DFT results

- wurtzite InP (P63mc): r²SCAN+rVV10 density 4.75 g/cm³, energy above competing phases -247 meV/atom, cohesive energy 3.44 eV/atom [expt.: InP (cubic, F-43m): density 4.79 g/cm³; InP (zincblende, F-43m): cohesive energy 159 kcal/mol]
- TmAlS3 (Ama2): HSE06+D3 density 4.13 g/cm³, energy above competing phases 88 meV/atom
- LaCoGeN (P4/nmm): DFT (r2SCAN) density 6.49 g/cm³, energy above competing phases 347 meV/atom, cohesive energy 4.85 eV/atom, states at Fermi level 0.47 per eV per atom
- NbMoBN (Cmcm): DFT (r2SCAN) density 8.44 g/cm³, cohesive energy 6.67 eV/atom, states at Fermi level 0.284 per eV per atom
- KIn5Se8 (C2/m): r²SCAN+rVV10 density 5.46 g/cm³, energy above competing phases -7 meV/atom, cohesive energy 3.36 eV/atom
- Ca2MoN3 (C2/c): DFT (r2SCAN) density 4.16 g/cm³, energy above competing phases 103 meV/atom, cohesive energy 5.09 eV/atom, states at Fermi level 0.24 per eV per atom
- Tl2HgTe2 (Pbam): r²SCAN+rVV10 density 8.39 g/cm³, energy above competing phases 60 meV/atom, cohesive energy 2.31 eV/atom
- Ba4ZrAs4 (P-43n): r²SCAN+rVV10 density 4.93 g/cm³, energy above competing phases -16 meV/atom, cohesive energy 4.39 eV/atom
- SrPbSe2 (P4/mmm): r²SCAN+rVV10 density 6.34 g/cm³, energy above competing phases -5 meV/atom, cohesive energy 4.15 eV/atom
- Hf36CoSi17C18 (P-6m2), nonmagnetic calculation: DFT (r2SCAN) density 10.69 g/cm³, cohesive energy 7.07 eV/atom, states at Fermi level 0.337 per eV per atom
- Fe5B3 (I4/mcm): DFT (r2SCAN) density 7.22 g/cm³, energy above competing phases 12 meV/atom, cohesive energy 5.48 eV/atom, states at Fermi level 0.46 per eV per atom
- Ca3Cu12Sn16VO48 (Fmm2): hybrid DFT (HSE06) density 6.66 g/cm³, energy above competing phases 68 meV/atom